First-principles data

Q: What does r2SCAN meta-GGA give for Y<sub>3</sub>SiC (space group #221) (on the lattice of Sc3SiC) (remark: without LO-TO splitting)?
A: The highest phonon wavenumber at q = 0 (without LO–TO splitting) is 604 1/cm.

Task: estimate the r2SCAN meta-GGA result for Ga<sub>2</sub>SeTe<sub>2</sub> (space group #9) (remark: without LO-TO splitting).
Answer: highest phonon wavenumber at q = 0 (without LO–TO splitting) 271 1/cm

Task: estimate the DFT (PBEsol) result for Cs2SrOsO6 (space group Fm-3m) (on the lattice of Rb2SrOsO6) (remark: without LO-TO splitting).
Answer: highest phonon wavenumber at q = 0 (without LO–TO splitting) 838 1/cm

Q: What does r2SCAN meta-GGA give for Ti<sub>5</sub>Co intermetallic (space group #123) (remark: without LO-TO splitting)?
A: The highest phonon wavenumber at q = 0 (without LO–TO splitting) is 298 1/cm.

Task: estimate the DFT-LDA result for Ta<sub>2</sub>CO (space group #156) (remark: without LO-TO splitting).
Answer: highest phonon wavenumber at q = 0 (without LO–TO splitting) 747 1/cm

Task: estimate the r2SCAN meta-GGA result for AgAuCu<sub>2</sub>Sn<sub>8</sub> intermetallic (space group #139) (remark: without LO-TO splitting).
Answer: highest phonon wavenumber at q = 0 (without LO–TO splitting) 147 1/cm

Q: What does HSE06 hybrid DFT give for Nb5W (space group C2/m) (remark: without LO-TO splitting)?
A: The highest phonon wavenumber at q = 0 (without LO–TO splitting) is 219 1/cm.

Task: estimate the r2SCAN meta-GGA result for Ir<sub>3</sub>In intermetallic (space group #221) (remark: without LO-TO splitting).
Answer: highest phonon wavenumber at q = 0 (without LO–TO splitting) 201 1/cm

Task: estimate the HSE06 hybrid DFT result for ZrP2 (space group P6/mmm) (remark: without LO-TO splitting).
Answer: highest phonon wavenumber at q = 0 (without LO–TO splitting) 279 1/cm

Q: What does EAM (force field) give for NiAl<sub>7</sub> intermetallic (space group #225) (remark: without LO-TO splitting)?
A: The highest phonon wavenumber at q = 0 (without LO–TO splitting) is 328 1/cm.

Task: estimate the PET-OMat-S (machine-learned potential) result for Ti<sub>3</sub>VC<sub>2</sub>N<sub>2</sub> (space group #166) (remark: without LO-TO splitting).
Answer: highest phonon wavenumber at q = 0 (without LO–TO splitting) 700 1/cm

Task: estimate the rVV10 result for ordered Ta<sub>0.5</sub>Nb<sub>1.5</sub>Se (space group #99) (+1.5% biaxial strain in the (001) plane) (remark: without LO-TO splitting).
Answer: highest phonon wavenumber at q = 0 (without LO–TO splitting) 244 1/cm

Task: estimate the HSE06 hybrid DFT result for Rb<sub>2</sub>TeS<sub>2</sub> (space group #36) (remark: without LO-TO splitting).
Answer: highest phonon wavenumber at q = 0 (without LO–TO splitting) 359 1/cm

Task: estimate the DFT (PBEsol) result for Sc2S3 (space group C2/m) (remark: without LO-TO splitting).
Answer: highest phonon wavenumber at q = 0 (without LO–TO splitting) 352 1/cm

Q: What does DFT (PBEsol) give for MgAg2SiSe4 (space group I-42m) (+3% uniaxial strain along [001], other dimensions held) (remark: without LO-TO splitting)?
A: The highest phonon wavenumber at q = 0 (without LO–TO splitting) is 396 1/cm.

Task: estimate the PET-MAD-S 1.6 (machine-learned potential) result for Cd<sub>2</sub>AgZn intermetallic (space group #99) (remark: doubtful: it relaxed to a cell whose proportions differ from the given one's by over 8%; without LO-TO splitting).
Answer: highest phonon wavenumber at q = 0 (without LO–TO splitting) 153 1/cm

Task: estimate the r2SCAN meta-GGA result for Mo3Ru (space group Immm) (remark: without LO-TO splitting).
Answer: highest phonon wavenumber at q = 0 (without LO–TO splitting) 239 1/cm

Q: What does r2SCAN meta-GGA give for CaZn<sub>2</sub>TeO<sub>6</sub> (space group #146) (remark: without LO-TO splitting)?
A: The highest phonon wavenumber at q = 0 (without LO–TO splitting) is 718 1/cm.

Q: What does HSE06 hybrid DFT give for Ni4Zn3Al (space group I4/mmm) (at 2.5 GPa) (remark: without LO-TO splitting)?
A: The highest phonon wavenumber at q = 0 (without LO–TO splitting) is 333 1/cm.

Q: What does DFT-LDA give for La<sub>2</sub>PSe (space group #123) (remark: without LO-TO splitting)?
A: The highest phonon wavenumber at q = 0 (without LO–TO splitting) is 233 1/cm.

Q: What does DFT-LDA give for TiS (space group P63/mmc) (-2.4% biaxial strain in the (10-10) plane, other dimensions held) (remark: without LO-TO splitting)?
A: The highest phonon wavenumber at q = 0 (without LO–TO splitting) is 409 1/cm.

Q: What does r2SCAN meta-GGA give for FrCsAgScCl<sub>6</sub> (space group #216) (remark: without LO-TO splitting)?
A: The highest phonon wavenumber at q = 0 (without LO–TO splitting) is 292 1/cm.

Task: estimate the r2SCAN meta-GGA result for BaCaF4 (space group Cmcm) (remark: without LO-TO splitting).
Answer: highest phonon wavenumber at q = 0 (without LO–TO splitting) 523 1/cm

Q: What does GFN1-xTB (tight binding) give for GeSi<sub>10</sub>C (space group #156) (-1% biaxial strain in the (0001) plane) (remark: without LO-TO splitting)?
A: The highest phonon wavenumber at q = 0 (without LO–TO splitting) is 636 1/cm.

Task: estimate the DFT (PBEsol) result for the barium indium aluminum germanide BaInAlGe<sub>2</sub> (space group #156) (remark: without LO-TO splitting).
Answer: highest phonon wavenumber at q = 0 (without LO–TO splitting) 252 1/cm

Q: What does DFT (PBEsol) give for Cu<sub>2</sub>Pt<sub>3</sub> intermetallic (space group #164) (remark: without LO-TO splitting)?
A: The highest phonon wavenumber at q = 0 (without LO–TO splitting) is 255 1/cm.

Q: What does DFT (PBEsol) give for the strontium titanium nitride SrTiN<sub>2</sub> (space group #129) (remark: without LO-TO splitting)?
A: The highest phonon wavenumber at q = 0 (without LO–TO splitting) is 811 1/cm.

Task: estimate the r2SCAN meta-GGA result for LaNiSn intermetallic (space group #194) (remark: doubtful: it relaxed to a cell whose proportions differ from the given one's by over 8%; without LO-TO splitting).
Answer: highest phonon wavenumber at q = 0 (without LO–TO splitting) 207 1/cm

Task: estimate the SG4 result for Na<sub>2</sub>RbPS<sub>4</sub> (space group #121) (remark: without LO-TO splitting).
Answer: highest phonon wavenumber at q = 0 (without LO–TO splitting) 534 1/cm

Task: estimate the DFT (PBEsol) result for Ti<sub>2</sub>Ru<sub>5</sub>Ir intermetallic (space group #38) (remark: without LO-TO splitting).
Answer: highest phonon wavenumber at q = 0 (without LO–TO splitting) 244 1/cm

Q: What does PET-OMat-S (machine-learned potential) give for ScAgAu intermetallic (space group #107) (remark: without LO-TO splitting)?
A: The highest phonon wavenumber at q = 0 (without LO–TO splitting) is 211 1/cm.

Q: What does DFT (PBEsol) give for ordered Sn<sub>0.375</sub>Si<sub>0.125</sub>Ge<sub>0.5</sub> (space group #25) (remark: without LO-TO splitting)?
A: The highest phonon wavenumber at q = 0 (without LO–TO splitting) is 343 1/cm.